{"formula": "CaF2", "case": "(010)-oriented film, approximately 7 Å thick, with H on the outermost F sites", "xc": "GGA-PBE", "valence band maximum below the vacuum level [eV]": 5.8}
{"formula": "GaInSSe", "sg": "R3m", "case": "ultrathin sheet, 3 layers thick", "xc": "r2SCAN+D3(BJ)", "remark": "doubtful", "valence band maximum below the vacuum level [eV]": 5.3}
{"formula": "CdGeAs2", "case": "(110)-oriented film, slab thickness of about 8 Å, indexed in the ordered cell, As atoms nearest the surface replaced with P", "xc": "r²SCAN", "valence band maximum below the vacuum level [eV]": 5.3}
{"formula": "Cd2PCl", "case": "(11-20)-oriented film, ca. 9 Å thick, in the ordered crystal's own setting", "xc": "r2SCAN+D3(BJ)", "valence band maximum below the vacuum level [eV]": 5.5}